Calculated properties

Ti₃WRu₄ in R-3m, (11-20) facet, 10.8 Å thick layer by HSE12s → work function 4.70 eV
Ca₃Ag₃AsSb₂ in P-62m, (10-10) facet, 19.0 Å thick layer by DFT-PBEsol → work function 3.04 eV
Pt₄Pd₃ in Immm, (010) facet, 5.9 Å thick layer by DFT (r2SCAN) → work function 5.48 eV
K₂RuBr₆ in C2/m, (001) facet, 11.8 Å thick layer by DFT-PBEsol → work function 5.53 eV
Ti5O2, (001) film, about 8 Å thick, with Zr for the outermost Ti by HISS → work function 2.84 eV
AgCuAl₃ in P-3m1, (10-10) facet, 11.0 Å thick layer by DFT (r2SCAN) → work function 4.56 eV
Hf₃TaSe₈ in P2/m, 2D sheet, thickness of 2 layers by MS-B86bl → work function 4.93 eV
Sc3RhGaAl2Sn2, (010) film, about 12 Å thick ({10-10} on the underlying hexagonal axes) by DFT (r2SCAN) → work function 3.75 eV